Computed values

1. Ti2SnS3Se3 in P3m1, on the lattice of Hf2SnS3Se3: r2SCAN+rVV10 mean nearest-neighbour (NN) spacing 2.564 Å, mean bond length between the Ti site and its 6 nearest neighbours 2.567 Å
2. TaCo2 in Cmcm, on the lattice of TaRh2: r2SCAN mean nearest-neighbour (NN) spacing 2.620 Å, mean bond length between the Co site and its 12 nearest neighbours 2.757 Å
3. Al4Ni3Ag in P-4m2, +1.6% uniaxial strain along [001], other dimensions held: r2SCAN mean nearest-neighbour (NN) spacing 2.527 Å, shortest Ni–X distance (X in the first shell) 2.508 Å, distance from Ni to its farthest first-shell neighbor 2.903 Å
4. Au4TeSeS6 in P1: r2SCAN (remark: doubtful: two programs disagree under PBEsol) mean nearest-neighbour (NN) spacing 2.280 Å, c-axis lattice parameter 8.029 Å
5. Sc2CoRh3Sn2 in Fmmm, +3% uniaxial strain along [100], other dimensions held: r2SCAN mean nearest-neighbour (NN) spacing 2.788 Å, shortest Rh–X distance (X in the first shell) 2.788 Å, distance from Rh to its farthest first-shell neighbor 3.035 Å
6. MgCN2 in R-3m, -1.5% biaxial strain in the (11-20) plane, other dimensions held: HSE06 mean nearest-neighbour (NN) spacing 1.452 Å, shortest Mg–X distance (X in the first shell) 2.164 Å, distance from Mg to its farthest first-shell neighbor 2.180 Å
7. K2LiScBr6 in I4/m, +1.5% biaxial strain in the (001) plane, other dimensions held: HSE06 mean nearest-neighbour (NN) spacing 2.829 Å, shortest Br–X distance (X in the first shell) 2.660 Å, distance from Br to its farthest first-shell neighbor 2.850 Å
8. WMoPd4 in P4/mmm, +3% shear strain between [001] and [110]: r2SCAN mean nearest-neighbour (NN) spacing 2.716 Å, shortest Mo–X distance (X in the first shell) 2.714 Å, distance from Mo to its farthest first-shell neighbor 2.770 Å
9. InGaSSe, sheet, +0.75% biaxial strain in its plane: r2SCAN mean nearest-neighbour (NN) spacing 2.430 Å, thickness t measured between outermost atomic centres 3.106 Å, shortest Ga–X distance (X in the first shell) 2.351 Å, distance from Ga to its farthest first-shell neighbor 2.621 Å
10. Sr3Sb2P in P-62m, on the lattice of Ba3Sb2P: r2SCAN mean nearest-neighbour (NN) spacing 3.062 Å, mean bond length between the Sr site and its 6 nearest neighbours 3.475 Å
11. Li2BaCrO4 in I-42m, on the lattice of Li2SrCrO4: HSE06 mean nearest-neighbour (NN) spacing 1.919 Å, mean bond length between the Ba site and its 8 nearest neighbours 2.636 Å
12. C12H4I4O2S4 in P-1, +1% biaxial strain in the (100) plane, other dimensions held: r2SCAN+rVV10 mean nearest-neighbour (NN) spacing 1.427 Å, shortest O–X distance (X in the first shell) 1.238 Å, distance from O to its farthest first-shell neighbor 1.238 Å